Computed values

ordered chalcopyrite SnZnP2
functional: r²SCAN
lattice thermal conductivity in its best direction at 300 K by the Boltzmann equation in r2SCAN: 38.68 W/(m K)

iridarsenite (IrAs2) (P21/c)
functional: r²SCAN
lattice thermal conductivity in its best direction at 300 K by the Boltzmann equation in r2SCAN: 31.22 W/(m K)

Sc2MgS4 (Fd-3m), temperature: 300
functional: r²SCAN+rVV10
lattice thermal conductivity in its best direction at 300 K by the Boltzmann equation in r2SCAN: 10.44 W/(m K)
mean lattice thermal conductivity with one isotope of each element at 300 K by the Boltzmann equation in r2SCAN: 10.52 W/(m K)
share of the heat-carrying phonons' scattering that is by four-phonon collisions at 300 K by the Boltzmann equation in r2SCAN: 6.3 %
free path beyond which half of the heat is carried at 300 K by the Boltzmann equation in r2SCAN: 125.6 nm
lattice thermal conductivity along a at 300 K by the Boltzmann equation in r2SCAN: 10.44 W/(m K)
lattice thermal conductivity along b at 300 K by the Boltzmann equation in r2SCAN: 10.44 W/(m K)

Sr2In2S5 (P-3m1)
functional: r²SCAN+rVV10
lattice thermal conductivity in its best direction at 300 K by the Boltzmann equation in r2SCAN: 7.20 W/(m K)

Al4CO4 (Cmc21), temperature: 300, grain: 55
functional: r²SCAN
lattice thermal conductivity in its best direction at 300 K by the Boltzmann equation in r2SCAN: 59.78 W/(m K)
mean lattice thermal conductivity with one isotope of each element at 300 K by the Boltzmann equation in r2SCAN: 47.80 W/(m K)
share of the heat-carrying phonons' scattering that is by four-phonon collisions at 300 K by the Boltzmann equation in r2SCAN: 3.2 %
free path beyond which half of the heat is carried at 300 K by the Boltzmann equation in r2SCAN: 199.6 nm
lattice thermal conductivity along a at 300 K by the Boltzmann equation in r2SCAN: 59.78 W/(m K)
lattice thermal conductivity along b at 300 K by the Boltzmann equation in r2SCAN: 37.08 W/(m K)

AgCuInGaTe4 (I-4)
functional: r²SCAN
lattice thermal conductivity in its best direction at 300 K by the Boltzmann equation in r2SCAN: 3.67 W/(m K)
share of the lattice thermal conductivity in r2SCAN at 300 K that is left in grains of 50 nm: 37.3 %

Ga3Co4Ge (R3), temperature: 300
functional: r²SCAN
remark: without scattering by electrons or spins; metallic, and in good metals electrons carry most of the heat; the lattice part leaves out scattering by electrons, so may be too high
lattice thermal conductivity in its best direction at 300 K by the Boltzmann equation in r2SCAN: 3.36 W/(m K)
mean lattice thermal conductivity with one isotope of each element at 300 K by the Boltzmann equation in r2SCAN: 3.21 W/(m K)
lattice thermal conductivity along a at 300 K by the Boltzmann equation in r2SCAN: 3.10 W/(m K)
lattice thermal conductivity along b at 300 K by the Boltzmann equation in r2SCAN: 3.10 W/(m K)
lattice thermal conductivity along c at 300 K by the Boltzmann equation in r2SCAN: 3.36 W/(m K)

Al2TeS2 (I41md)
functional: r²SCAN
lattice thermal conductivity in its best direction at 300 K by the Boltzmann equation in r2SCAN: 5.36 W/(m K)